Relaxed structures from a DFT study of one H2O molecule in amorphous TiSi2O6

They can include metastable forms, forms that only their symmetry keeps from distorting, and reference structures, such as a clean host or a free molecule. Many lattices were held, and may come from another functional. Learned potentials proposed many of the starting structures, and made any amorphous part.

A cell of the film with one added H2O (2 H, 73 O, 24 Si and 12 Ti atoms), relaxed in r2SCAN+rVV10:
111
Lattice="11.3747 0.2908 -0.1007 0.285 11.7383 -0.0142 -0.1017 -0.0138 11.7786" pbc="T T T"
O 7.762 3.019 0.064
O 10.324 3.702 0.139
O 2.307 9.421 0.17
Si 0.726 9.821 0.249
O 11.227 8.749 0.274
O 4.492 11.058 0.531
O 2.676 5.042 0.628
O 8.655 7.931 0.682
Si 3.828 9.585 0.701
O 9.579 1.204 0.775
Si 9.189 2.78 0.813
O 10.729 6.236 0.756
Ti 6.246 11.438 0.86
Si 10.251 7.741 1.047
O 4.414 3.232 1.549
O 6.417 7.435 1.607
O 0.451 10.677 1.577
Si 3.198 4.262 1.929
O 6.191 1.235 2.07
Ti 10.445 0.46 2.237
O 3.931 9.202 2.247
O 6.834 10.468 2.205
O 8.991 3.175 2.373
O 1.968 3.415 2.539
Ti 7.94 7.329 2.472
O 0.046 1.659 2.619
Si 5.466 2.602 2.619
O 10.005 7.915 2.657
O 8.273 5.638 2.91
O 6.504 3.751 3.026
O 3.697 5.331 3.043
O 9.216 11.543 3.073
Si 8.06 4.085 3.311
Si 1.185 2.373 3.466
Ti 7.53 11.713 3.567
Si 4.209 9.758 3.734
O 4.615 11.341 3.827
O 4.598 2.205 3.937
O 2.189 1.174 3.986
O 7.96 8.131 4.193
O 11.584 11.631 4.153
H 11.51 10.67 4.335
H 1.16 11.56 4.296
O 5.367 8.826 4.354
Si 3.723 0.976 4.489
O 2.791 9.662 4.491
O 7.233 1.479 4.639
Ti 10.1 8.082 4.619
O 0.398 8.574 4.591
O 0.536 3.091 4.765
Ti 3.574 5.662 4.823
O 8.426 3.782 4.862
O 7.277 10.55 4.946
Si 6.841 9.006 5.027
O 2.563 7.125 5.193
O 10.403 6.459 5.258
Si 1.87 8.574 5.268
O 2.707 4.261 5.539
O 5.177 5.726 5.634
Si 7.734 2.568 5.72
O 3.741 0.93 6.095
Si 1.339 3.577 6.089
O 9.63 8.958 6.148
O 6.73 8.47 6.543
O 6.512 3.199 6.574
O 8.779 1.869 6.761
Si 10.696 6.017 6.837
O 1.749 9.153 6.769
O 1.67 2.302 7.019
O 0.476 4.613 6.952
Ti 5.733 4.757 7.089
O 4.273 9.875 7.207
Si 2.785 1.196 7.386
O 11.217 7.4 7.547
O 9.361 5.552 7.581
Si 10.106 8.601 7.676
Si 2.727 9.985 7.745
O 2.336 11.552 7.788
Ti 5.713 9.051 7.912
O 4.227 4.273 7.982
O 6.789 5.637 8.199
Si 8.768 1.575 8.344
O 10.761 9.898 8.362
O 8.86 8.034 8.547
O 3.674 1.734 8.621
O 10.082 0.734 8.795
O 4.792 7.71 8.783
O 7.449 0.737 8.917
O 6.514 10.268 8.947
Ti 8.332 6.312 8.952
O 8.461 2.909 9.224
Si 4.046 3.211 9.186
O 2.632 9.3 9.216
Si 10.435 11.007 9.488
O 5.467 3.095 9.961
Ti 3.526 7.931 9.988
Si 7.436 11.092 10.026
O 2.876 3.723 10.162
O 2.622 6.398 10.203
O 9.009 10.671 10.176
Ti 7.046 2.33 10.29
O 9.312 5.644 10.345
O 7.009 7.221 10.329
O 0.558 4.824 10.652
O 0.224 10.632 10.705
Si 2.146 4.985 10.848
O 6.596 0.598 11.071
Si 10.502 5.153 11.302
O 6.901 10.046 11.379
O 4.557 8.512 11.513
Ti 6.738 8.189 11.685

A cell of the film with one added H2O (2 H, 73 O, 24 Si and 12 Ti atoms), relaxed in r2SCAN+rVV10:
111
Lattice="11.3747 0.2908 -0.1007 0.285 11.7383 -0.0142 -0.1017 -0.0138 11.7786" pbc="T T T"
O 7.686 3.02 0
O 10.226 3.667 0.067
O 11.222 8.723 0.191
O 2.328 9.429 0.236
Si 0.736 9.796 0.251
O 8.62 7.818 0.541
O 2.248 4.964 0.647
H 5.865 5.581 0.646
O 10.696 6.199 0.626
O 4.546 11.049 0.57
Si 3.878 9.58 0.729
O 9.422 1.203 0.833
Si 9.082 2.803 0.797
Si 10.22 7.704 0.932
Ti 6.274 11.544 0.88
O 4.19 3.452 1.524
O 5.881 1.463 1.646
O 0.411 10.608 1.605
O 6.435 7.811 1.7
Si 2.871 4.297 1.962
Ti 10.358 0.387 2.171
O 8.916 3.269 2.333
O 4.047 9.202 2.275
O 7.095 10.817 2.336
Si 5.287 2.713 2.463
Ti 7.944 7.455 2.463
O 9.99 7.949 2.544
O 1.771 3.308 2.607
O 11.326 1.728 2.783
O 6.392 3.809 2.87
O 8.113 5.712 2.854
O 3.341 5.419 3.038
Si 7.927 4.158 3.245
O 9.578 11.422 3.454
Si 1.14 2.225 3.611
O 4.576 2.22 3.834
Si 4.322 9.752 3.77
O 4.711 11.338 3.859
Ti 7.82 11.544 3.865
O 2.234 1.11 4.052
O 8.051 8.163 4.242
O 5.49 8.85 4.423
Si 3.787 0.973 4.483
Ti 10.236 8.113 4.549
O 0.533 8.497 4.513
O 2.915 9.623 4.516
O 7.235 1.465 4.565
O 8.263 3.827 4.801
Ti 3.501 5.646 4.839
O 0.507 2.945 4.913
O 10.526 6.472 5.203
Si 6.925 8.918 5.188
O 7.404 10.469 5.239
O 2.623 7.125 5.35
Si 1.946 8.597 5.292
O 2.684 4.21 5.541
O 5.175 5.64 5.538
Si 7.672 2.575 5.678
O 3.891 1.01 6.094
O 9.818 8.981 6.099
Si 1.363 3.504 6.171
O 6.443 3.151 6.559
O 8.736 1.879 6.712
O 6.78 8.282 6.663
Si 10.8 6.044 6.783
O 1.804 9.23 6.768
O 0.503 4.57 6.999
Ti 5.719 4.757 7.042
O 1.776 2.268 7.117
Si 2.954 1.197 7.414
O 4.412 9.613 7.364
O 9.422 5.62 7.496
O 11.378 7.403 7.495
Si 10.298 8.635 7.624
Si 2.864 9.92 7.782
O 2.606 11.517 7.819
O 4.22 4.343 7.984
O 6.814 5.64 8.134
Ti 5.843 8.76 8.163
Si 8.738 1.559 8.301
O 10.887 9.937 8.36
O 9.064 8.065 8.493
O 3.81 1.792 8.655
O 10.062 0.739 8.769
Ti 8.374 6.39 8.804
O 7.432 0.716 8.884
O 4.604 7.494 8.864
O 6.506 10.247 8.943
O 8.413 2.897 9.178
Si 4.05 3.299 9.208
O 2.588 9.282 9.254
Si 10.463 11.016 9.481
O 6.967 7.725 9.847
O 5.478 3.261 10
Si 7.437 11.037 10.017
Ti 3.401 7.881 10.053
O 9.025 10.656 10.144
Ti 6.995 2.308 10.227
O 2.849 3.781 10.167
O 9.137 5.633 10.289
O 2.389 6.418 10.309
O 0.387 4.717 10.456
O 0.219 10.672 10.745
Si 1.945 4.954 10.821
H 6.032 5.363 10.887
O 6.586 0.562 11.023
Si 10.376 5.112 11.188
O 6.919 10.005 11.434
Ti 6.706 8.148 11.537
O 4.554 8.518 11.493
O 5.985 6.024 11.598

A cell of the film with one added H2O (2 H, 73 O, 24 Si and 12 Ti atoms), relaxed in r2SCAN+rVV10:
111
Lattice="11.3747 0.2908 -0.1007 0.285 11.7383 -0.0142 -0.1017 -0.0138 11.7786" pbc="T T T"
O 7.632 3.133 0.02
O 10.221 3.744 0.197
O 11.289 8.754 0.253
O 2.321 9.573 0.25
Si 0.734 9.862 0.263
O 4.552 11.127 0.543
O 2.618 5.013 0.6
O 9.412 1.263 0.65
O 10.748 6.258 0.715
O 8.699 7.982 0.673
Si 3.868 9.654 0.684
Si 9.032 2.848 0.784
Ti 6.289 11.523 0.871
Si 10.296 7.765 1.026
O 4.331 3.228 1.575
O 6.469 7.466 1.581
O 0.32 10.68 1.589
Si 3.059 4.207 1.923
Ti 10.27 0.504 2.063
O 6.184 1.304 2.078
O 4.021 9.238 2.223
O 6.944 10.554 2.208
O 8.853 3.12 2.369
O 1.822 3.311 2.455
Ti 7.995 7.341 2.465
Si 5.403 2.632 2.648
O 10.046 7.912 2.638
O 11.297 1.808 2.675
O 8.271 5.628 2.87
O 6.415 3.816 3.046
O 3.521 5.271 3.059
O 9.309 11.631 3.216
Si 7.987 4.098 3.315
Si 1.137 2.278 3.487
Ti 7.558 11.729 3.618
Si 4.263 9.752 3.728
O 4.661 11.34 3.84
O 2.191 1.133 3.954
O 4.567 2.203 3.971
O 8.009 8.136 4.174
O 5.44 8.831 4.331
Si 3.7 0.947 4.497
O 2.868 9.606 4.5
Ti 10.201 8.095 4.603
O 0.5 8.466 4.597
O 7.184 1.503 4.67
O 0.524 3.044 4.774
O 8.372 3.805 4.861
Ti 3.552 5.597 4.85
Si 6.897 8.997 5.028
O 7.335 10.55 4.964
O 10.424 6.443 5.237
O 2.648 7.095 5.286
Si 1.945 8.555 5.309
O 2.692 4.195 5.579
O 5.203 5.654 5.585
Si 7.716 2.586 5.741
O 3.697 0.88 6.103
Si 1.317 3.51 6.109
O 9.703 8.975 6.127
O 6.782 8.457 6.538
O 6.52 3.202 6.64
O 8.795 1.889 6.749
Si 10.717 6.005 6.808
O 1.807 9.138 6.808
O 1.612 2.216 7.029
O 0.458 4.562 6.959
Ti 5.745 4.779 7.097
O 4.326 9.848 7.226
Si 2.763 1.144 7.41
O 11.252 7.378 7.527
O 9.369 5.554 7.551
Si 10.168 8.605 7.652
Si 2.795 9.917 7.824
Ti 5.753 9.008 7.919
O 2.397 11.489 7.906
O 4.215 4.324 7.951
O 6.798 5.641 8.247
Si 8.785 1.574 8.33
O 10.819 9.887 8.374
O 8.908 8.049 8.513
O 3.66 1.772 8.595
O 4.833 7.612 8.68
O 10.1 0.729 8.763
O 7.456 0.738 8.884
Ti 8.373 6.332 8.907
O 6.533 10.243 8.972
Si 4.016 3.254 9.146
O 8.482 2.902 9.224
O 2.773 9.17 9.268
Si 10.463 11.01 9.474
O 5.451 3.107 9.894
Ti 3.644 7.724 10.005
Si 7.455 11.109 10.009
O 2.844 3.769 10.11
Ti 7.019 2.351 10.236
O 2.353 6.464 10.196
O 9.03 10.688 10.155
O 9.274 5.648 10.338
O 7.069 7.314 10.308
H 5.77 6.105 10.429
O 0.491 4.697 10.638
O 4.851 5.949 10.749
O 0.232 10.673 10.716
Si 2.063 4.992 10.814
O 6.606 0.635 11.044
Si 10.459 5.151 11.297
O 6.954 10.106 11.41
O 4.582 8.587 11.49
H 4.904 5.675 11.678
Ti 6.787 8.269 11.691

A cell of the film with one added H2O (2 H, 73 O, 24 Si and 12 Ti atoms), relaxed in r2SCAN+rVV10:
111
Lattice="11.3747 0.2908 -0.1007 0.285 11.7383 -0.0142 -0.1017 -0.0138 11.7786" pbc="T T T"
Ti 6.869 8.209 -0.068
O 7.767 2.992 0.022
O 10.33 3.625 0.156
O 2.355 9.403 0.219
H 2.788 0.74 0.276
O 11.293 8.674 0.294
Si 0.766 9.772 0.303
O 1.888 1.069 0.424
O 4.52 11.071 0.548
O 2.337 5.045 0.721
O 10.715 6.169 0.723
O 8.691 7.905 0.694
Si 3.882 9.588 0.74
O 9.505 1.148 0.802
Si 9.154 2.746 0.819
Ti 6.256 11.576 0.903
Si 10.285 7.681 1.052
O 5.849 1.468 1.705
O 4.159 3.44 1.68
O 6.457 7.499 1.659
O 0.46 10.553 1.675
Si 2.868 4.34 2.061
Ti 10.417 0.37 2.179
O 4.047 9.232 2.284
O 7.038 10.793 2.344
O 8.931 3.131 2.372
Ti 7.987 7.302 2.501
Si 5.288 2.712 2.571
O 1.698 3.417 2.682
O 10.037 7.836 2.669
O 11.31 1.734 2.839
O 8.255 5.595 2.907
O 6.432 3.765 2.972
O 3.323 5.459 3.149
Si 7.987 4.05 3.297
O 9.575 11.395 3.412
Si 1.108 2.275 3.645
Si 4.262 9.745 3.799
Ti 7.832 11.522 3.844
O 4.634 11.326 3.934
O 4.621 2.193 3.958
O 2.224 1.181 4.082
O 8 8.075 4.235
O 5.449 8.832 4.397
O 2.849 9.552 4.519
Si 3.75 0.978 4.559
O 7.25 1.412 4.599
Ti 10.187 8.023 4.649
O 0.475 8.416 4.612
O 8.338 3.739 4.851
Ti 3.475 5.64 4.947
O 0.456 2.956 4.965
Si 6.891 8.886 5.138
O 7.406 10.421 5.194
O 10.45 6.39 5.313
Si 1.894 8.561 5.357
O 2.61 7.118 5.508
O 2.636 4.201 5.616
O 5.158 5.601 5.614
Si 7.703 2.508 5.721
O 3.801 0.975 6.176
Si 1.303 3.505 6.229
O 9.689 8.891 6.182
O 6.48 3.099 6.597
O 6.706 8.294 6.622
O 8.758 1.78 6.74
O 1.706 9.259 6.801
Si 10.702 5.974 6.901
O 0.455 4.547 7.096
Ti 5.715 4.687 7.094
O 1.7 2.271 7.183
O 4.288 9.774 7.27
Si 2.859 1.195 7.486
O 9.338 5.532 7.612
O 11.239 7.346 7.619
Si 10.132 8.551 7.721
Si 2.747 9.966 7.805
O 2.448 11.545 7.912
O 4.202 4.271 8.025
Ti 5.707 8.928 7.996
O 6.765 5.598 8.185
Si 8.756 1.494 8.332
O 10.774 9.845 8.428
O 8.874 7.997 8.585
O 3.721 1.746 8.74
O 10.075 0.675 8.817
O 7.439 0.663 8.914
O 4.733 7.627 8.863
Ti 8.296 6.282 8.968
O 6.51 10.169 9.015
O 8.45 2.849 9.181
Si 4.05 3.25 9.266
O 2.611 9.259 9.263
Si 10.438 10.957 9.54
O 5.492 3.157 10.005
Ti 3.485 7.904 10.074
Si 7.428 11.031 10.067
O 9.007 10.637 10.225
Ti 7.038 2.303 10.26
O 2.891 3.75 10.271
O 2.544 6.398 10.312
O 7 7.245 10.322
O 9.215 5.54 10.372
O 0.474 4.749 10.559
O 0.212 10.598 10.78
Si 2.037 4.972 10.9
O 6.571 0.576 11.05
Si 10.453 5.08 11.281
H 1.525 1.474 11.371
O 4.589 8.506 11.547
O 6.924 10.047 11.476

A cell of the film with one added H2O (2 H, 73 O, 24 Si and 12 Ti atoms), relaxed in r2SCAN+rVV10:
111
Lattice="11.8276 0.0643 -0.23 0.0642 11.7037 0.0183 -0.2289 0.0183 12.0015" pbc="T T T"
O 4.601 9.076 -0.058
Ti 2.054 4.795 -0.023
O 10.559 4.467 0.13
Si 3.044 9.418 0.249
Ti 5.54 7.564 0.367
O 2.68 10.993 0.351
O 6.477 0.612 0.488
Ti 5.237 4.351 0.517
O 7.181 8.241 0.704
O 9.068 0.562 0.905
O 2.612 1.739 1.324
O 6.409 5.647 1.286
O 4.048 6.615 1.294
Si 2.11 0.217 1.559
Si 7.6 0.274 1.623
O 0.482 0.196 1.672
O 2.073 4.299 1.732
O 2.729 8.781 1.743
Ti 10.724 1.077 1.783
O 4.564 3.434 1.908
Ti 10.324 4.466 1.93
Si 3.001 3.048 2.2
O 7.594 10.473 2.164
O 10.862 2.79 2.286
O 8.577 4.621 2.362
Si 3.786 7.746 2.426
O 5.317 8.418 2.506
Ti 7.136 8.717 2.453
Si 7.319 5.604 2.663
O 7.35 1.262 2.901
O 11.342 5.664 2.851
O 2.846 11.375 2.939
O 7.839 7.09 3.028
O 10.14 0.384 3.38
O 2.823 2.737 3.766
O 5.154 0.221 3.912
O 6.398 5.066 3.894
O 3.404 7.379 3.953
Si 6.441 1.157 4.237
Si 3.75 11.315 4.265
O 10.696 8.144 4.443
O 7.748 9.247 4.433
O 0.638 1.385 4.482
Ti 11.072 6.341 4.504
H 8.206 10.078 4.651
Ti 11.2 0.307 4.83
O 6.091 2.631 4.782
O 3.783 9.817 4.839
Si 2.111 1.879 4.926
O 0.378 10.367 4.922
H 8.089 8.556 5.026
O 9.633 5.412 5.052
Si 6.224 4.179 5.233
O 3.018 0.6 5.343
Si 3.771 8.263 5.28
Si 11.213 9.346 5.392
O 7.243 0.413 5.453
O 5.239 7.91 5.886
O 10.023 10.386 5.863
O 0.499 6.072 6.035
O 4.884 4.539 6.091
O 1.933 2.797 6.205
O 7.485 4.464 6.233
Si 9.038 4.873 6.462
O 2.719 7.908 6.451
O 10.793 1.015 6.595
O 6.021 10.215 6.786
O 9.865 3.578 6.947
O 0.085 8.61 6.917
Si 6.8 11.613 6.937
O 7.611 8.048 7.01
Si 6.084 8.642 7.061
Ti 1.217 7.276 7.223
O 9.277 6.093 7.528
O 5.694 0.942 7.565
Ti 9.933 11.373 7.552
Si 4.472 4.537 7.668
Si 2.174 2.853 7.786
O 8.137 11.376 7.81
O 2.881 4.314 7.957
Ti 10.767 2.559 8.134
Si 8.36 7.222 8.226
O 3.238 1.731 8.311
O 4.773 5.955 8.312
O 5.284 3.353 8.432
O 0.737 2.674 8.477
O 10.804 10.153 8.53
Si 4.833 1.8 8.623
O 5.542 8.351 8.575
O 10.073 0.99 9.047
O 7.25 6.439 9.098
O 1.168 7.184 9.053
Si 5.694 6.866 9.244
O 9.096 8.285 9.176
O 10.356 3.533 9.622
Si 10.173 9.331 9.79
O 5.143 1.293 10.127
O 7.748 1.421 10.511
O 11.273 8.428 10.534
Si 0.907 7.675 10.585
O 9.549 10.527 10.728
Ti 9.35 0.667 10.773
O 5.289 6.696 10.782
O 1.966 8.803 11.04
Si 10.969 3.388 11.112
Si 6.288 1.639 11.219
O 0.747 3.536 11.286
O 3.531 4.493 11.456
O 10.585 1.853 11.634
O 1.056 6.402 11.575
O 6.1 3.175 11.716

A cell of the film with one added H2O (2 H, 73 O, 24 Si and 12 Ti atoms), relaxed in r2SCAN+rVV10:
111
Lattice="11.8276 0.0643 -0.23 0.0642 11.7037 0.0183 -0.2289 0.0183 12.0015" pbc="T T T"
O 10.562 4.391 0.2
Ti 5.663 7.607 0.321
Si 3.127 9.387 0.26
O 2.707 10.949 0.353
Ti 5.164 4.532 0.544
O 7.353 8.317 0.517
O 6.379 0.843 0.554
O 8.97 0.501 0.955
O 4.136 6.553 1.216
O 2.699 1.716 1.286
O 6.497 5.752 1.271
Si 2.144 0.211 1.535
O 0.512 0.235 1.637
Si 7.469 0.383 1.669
O 2.009 4.243 1.722
Ti 10.69 0.999 1.758
O 2.904 8.746 1.762
O 4.534 3.548 1.917
Ti 10.319 4.397 1.998
Si 3 3.038 2.184
Ti 7.402 8.772 2.223
O 7.227 10.603 2.204
O 5.52 8.3 2.349
O 10.736 2.676 2.354
O 8.596 4.677 2.418
Si 3.974 7.682 2.385
O 9.372 9.276 2.628
Si 7.352 5.699 2.677
O 11.393 5.548 2.93
H 9.602 10.206 2.853
O 2.85 11.367 2.931
O 7.351 1.363 2.972
O 7.92 7.168 3.048
H 9.904 8.682 3.213
O 10.176 0.143 3.326
O 2.785 2.671 3.736
O 5.129 0.304 3.945
O 6.386 5.167 3.876
O 3.6 7.324 3.914
Si 6.405 1.25 4.288
Si 3.758 11.307 4.258
O 0.589 1.327 4.493
O 10.824 8.075 4.476
Ti 11.149 6.237 4.577
Ti 11.183 0.22 4.845
O 6.022 2.734 4.789
O 3.85 9.79 4.784
Si 2.074 1.826 4.909
O 0.427 10.318 5.008
O 9.688 5.344 5.101
Si 6.179 4.286 5.215
Si 3.859 8.237 5.245
O 2.967 0.544 5.346
O 7.189 0.546 5.529
Si 11.275 9.281 5.479
O 5.309 7.909 5.898
O 10.061 10.309 5.891
O 4.83 4.672 6.05
O 0.571 5.981 6.105
O 1.904 2.771 6.171
O 7.435 4.56 6.223
O 2.757 7.87 6.373
Si 8.999 4.875 6.496
O 10.733 0.976 6.587
O 6.027 10.225 6.743
O 9.729 3.53 7.008
O 0.131 8.523 6.99
Si 6.754 11.642 6.967
O 7.666 8.116 7.071
Si 6.133 8.662 7.074
Ti 1.316 7.214 7.251
O 9.285 6.094 7.545
Ti 9.878 11.33 7.54
Si 4.404 4.592 7.619
O 5.614 0.898 7.654
Si 2.11 2.883 7.754
O 8.091 11.38 7.837
O 2.809 4.356 7.888
Ti 10.692 2.533 8.156
O 3.167 1.782 8.333
O 5.227 3.384 8.329
O 4.681 5.984 8.331
Si 8.363 7.219 8.251
O 0.658 2.723 8.423
O 10.742 10.12 8.535
Si 4.767 1.852 8.635
O 5.549 8.358 8.577
O 7.214 6.397 9.041
O 10.019 0.954 9.063
O 1.251 7.16 9.079
Si 5.673 6.858 9.225
O 9.098 8.21 9.28
O 10.291 3.483 9.665
Si 10.161 9.309 9.823
O 5.078 1.457 10.169
O 11.328 8.462 10.532
O 7.686 1.494 10.568
Si 0.934 7.647 10.607
Ti 9.258 0.646 10.769
O 5.32 6.664 10.78
O 9.514 10.506 10.752
Si 10.923 3.321 11.143
O 2.03 8.719 11.098
Si 6.226 1.823 11.252
O 0.701 3.437 11.282
O 3.456 4.512 11.45
O 0.982 6.35 11.575
O 10.506 1.789 11.667
O 6.048 3.372 11.707
O 4.454 9.099 11.886
Ti 1.75 4.755 11.964

A cell of the film with one added H2O (2 H, 73 O, 24 Si and 12 Ti atoms), relaxed in r2SCAN+rVV10:
111
Lattice="11.8276 0.0643 -0.23 0.0642 11.7037 0.0183 -0.2289 0.0183 12.0015" pbc="T T T"
Ti 2.205 4.864 -0.009
O 10.608 4.527 0.118
Si 2.746 9.728 0.173
H 10.554 7.029 0.295
O 2.408 11.29 0.345
O 6.627 0.171 0.362
O 6.788 8.194 0.381
Ti 5.344 3.989 0.642
O 9.163 0.468 0.924
O 10.237 6.867 1.203
O 4.047 6.985 1.165
O 6.353 5.322 1.375
O 2.307 1.932 1.513
O 2.517 9.004 1.638
Si 7.777 11.745 1.596
Si 1.958 0.369 1.694
O 2.206 4.533 1.775
H 10.615 7.554 1.772
O 0.36 0.225 1.923
Ti 10.669 1.257 1.878
Ti 10.353 4.742 1.939
O 4.517 3.233 2.045
Ti 6.888 8.693 2.103
O 10.792 2.994 2.25
O 7.829 10.243 2.19
Si 2.914 3.181 2.344
Si 3.692 8.098 2.311
O 8.65 4.838 2.539
O 5.111 8.932 2.458
Si 7.234 5.603 2.727
O 7.313 1.072 2.758
O 7.493 7.203 2.917
O 2.912 11.475 2.92
O 11.447 5.529 3.197
O 10.026 0.649 3.499
O 3.315 7.561 3.783
O 2.68 2.995 3.916
O 5.22 0.11 4
O 6.42 5.105 4.037
Si 6.518 1.069 4.165
Si 3.751 11.372 4.296
O 0.616 1.459 4.542
O 10.789 8.102 4.453
O 6.171 2.581 4.556
O 0.308 10.437 4.662
Ti 11.162 0.359 4.841
Ti 11.065 6.296 4.76
O 3.638 9.899 4.937
Si 2.064 1.987 5.011
Si 6.256 4.035 5.235
Si 3.792 8.3 5.162
O 3.054 0.74 5.309
Si 11.317 9.386 5.282
O 7.42 0.498 5.39
O 9.567 5.536 5.392
O 5.351 7.972 5.502
O 10.165 10.388 5.9
O 4.87 4.207 6.074
O 7.485 4.212 6.294
O 0.509 6.086 6.283
O 1.873 2.779 6.37
O 2.921 7.739 6.396
O 6.377 10.128 6.489
O 10.916 0.977 6.686
Si 8.97 4.752 6.681
O 0.395 8.786 6.747
Si 6.168 8.574 6.765
Si 6.995 11.57 6.818
O 7.568 7.785 6.992
O 9.929 3.508 7.058
Ti 1.356 7.376 7.227
O 5.763 0.76 7.469
Ti 10.086 11.293 7.596
Si 4.581 4.338 7.668
O 8.287 11.409 7.777
Si 2.257 2.739 7.924
O 8.972 5.81 7.931
O 4.991 5.82 8.046
O 3.022 4.169 8.122
Ti 10.882 2.482 8.224
O 5.319 8.393 8.151
O 3.344 1.578 8.309
Si 8.191 7.151 8.37
O 5.411 3.175 8.459
Si 4.953 1.61 8.576
O 10.889 9.997 8.586
O 0.857 2.554 8.684
Si 5.435 7.011 8.999
O 10.258 0.884 9.143
O 1.23 7.324 9.053
O 9.017 8.287 9.144
O 6.987 6.765 9.389
O 10.457 3.467 9.689
Si 10.152 9.222 9.809
O 5.291 1.025 10.049
O 4.548 7.047 10.33
O 7.89 1.248 10.498
Si 0.876 7.727 10.579
O 11.119 8.148 10.567
Ti 9.511 0.582 10.843
O 9.633 10.428 10.789
O 1.618 9.096 11.016
Si 6.406 1.314 11.183
Si 11.052 3.404 11.193
O 0.834 3.623 11.386
O 3.715 4.48 11.581
O 1.273 6.507 11.562
O 10.669 1.872 11.736
O 6.161 2.776 11.829
O 4.065 9.477 11.752
Ti 4.85 7.864 11.898

A cell of the film with one added H2O (2 H, 73 O, 24 Si and 12 Ti atoms), relaxed in r2SCAN+rVV10:
111
Lattice="11.8276 0.0643 -0.23 0.0642 11.7037 0.0183 -0.2289 0.0183 12.0015" pbc="T T T"
O 10.369 4.501 0.092
Ti 2.092 4.896 0.118
Ti 5.277 7.586 0.198
Si 2.903 9.566 0.253
O 2.649 11.154 0.377
O 6.55 0.398 0.456
Ti 5.276 4.186 0.549
O 6.994 8.232 0.452
O 9.118 0.516 0.928
O 3.845 6.742 1.204
O 6.234 5.65 1.258
O 2.533 1.849 1.393
Si 7.667 0.162 1.631
Si 2.08 0.311 1.631
O 0.463 0.258 1.767
Ti 10.718 1.188 1.822
O 2.628 8.939 1.756
O 2.16 4.411 1.92
Ti 10.131 4.546 1.898
O 4.604 3.363 1.995
Ti 7.038 8.677 2.155
O 7.718 10.362 2.238
O 10.835 2.916 2.285
Si 3.032 3.078 2.308
O 8.37 4.619 2.363
Si 3.68 7.864 2.369
O 5.219 8.499 2.375
Si 7.161 5.649 2.641
O 11.033 5.852 2.691
O 7.333 1.176 2.851
O 7.703 7.162 2.922
O 2.891 11.473 2.971
O 10.107 0.528 3.422
H 1.498 4.982 3.369
O 2.849 2.768 3.87
O 6.262 5.17 3.906
O 3.36 7.413 3.879
O 5.189 0.172 4.01
Si 6.481 1.141 4.225
O 1.194 5.219 4.281
Si 3.755 11.32 4.322
O 0.642 1.42 4.527
Ti 11.254 6.242 4.522
O 10.91 8.046 4.53
O 6.128 2.655 4.635
O 0.371 10.402 4.745
Ti 11.188 0.31 4.83
H 1.868 5.015 4.946
O 3.701 9.808 4.862
Si 2.109 1.876 4.999
O 9.8 5.326 5.078
Si 6.23 4.169 5.181
Si 3.777 8.231 5.239
O 3.022 0.602 5.405
Si 11.357 9.355 5.363
O 7.336 0.525 5.461
O 5.31 7.925 5.685
O 10.16 10.37 5.884
O 4.886 4.399 6.078
O 7.534 4.445 6.12
O 1.95 2.813 6.273
Si 9.088 4.819 6.449
O 0.368 6.154 6.413
O 2.84 7.724 6.436
O 10.874 0.987 6.643
O 6.197 10.178 6.585
O 7.626 7.935 6.928
Si 6.154 8.609 6.888
O 0.373 8.83 6.89
Si 6.911 11.587 6.886
O 9.858 3.504 6.988
Ti 1.28 7.364 7.331
O 5.737 0.817 7.572
O 9.235 6.001 7.568
Ti 10.033 11.316 7.561
Si 4.543 4.44 7.669
O 8.23 11.355 7.787
Si 2.224 2.805 7.859
O 2.965 4.247 8.04
Ti 10.817 2.526 8.171
O 4.895 5.892 8.179
Si 8.35 7.194 8.193
O 3.293 1.658 8.318
O 5.36 3.256 8.435
O 5.497 8.365 8.372
Si 4.894 1.7 8.619
O 0.8 2.627 8.566
O 10.883 10.117 8.6
O 10.145 0.963 9.093
Si 5.661 6.923 9.117
O 9.081 8.318 9.073
O 7.229 6.537 9.164
O 1.201 7.264 9.164
O 10.43 3.531 9.639
Si 10.144 9.295 9.797
O 5.188 1.182 10.126
O 7.795 1.345 10.507
O 5.056 6.808 10.599
O 11.129 8.299 10.592
Si 0.833 7.727 10.667
O 9.533 10.492 10.742
Ti 9.411 0.634 10.793
O 1.715 9 11.117
Si 6.336 1.48 11.225
Si 10.929 3.442 11.171
O 0.702 3.686 11.499
O 3.547 4.457 11.567
O 10.591 1.891 11.684
O 1.114 6.487 11.679
O 6.136 2.997 11.781
O 4.189 9.162 11.838
